[r²SCAN] intermetallic Pt₂Ga₃ (P3̄m1), at the r2SCAN equilibrium geometry: mean Fermi velocity = 9.46 ×10⁵ m/s
[LAK] intermetallic Y₃Zn₁₁ (Immm), structure optimized with r2SCAN, axes chosen so that c > b > a: mean Fermi velocity = 5.89 ×10⁵ m/s
[GGA-PBEsol] tantalum rhenium silicide TaReSi (P6̄2m), at the r2SCAN equilibrium geometry: mean Fermi velocity = 2.84 ×10⁵ m/s
[GGA-PBEsol] rhodium gallium arsenide Rh₅Ga₂As (Pbam), DFT-r2SCAN optimised structure, c0 < a0 < b0: mean Fermi velocity = 2.41 ×10⁵ m/s